## TiICl2 (space group C2/m)
r2SCAN+rVV10 results
ρ_calc: 3.63 g/cm3
formation energy ΔEcp relative to the most competing phases: 3 meV per atom
crystal binding energy relative to isolated atoms: 3.89 eV/atom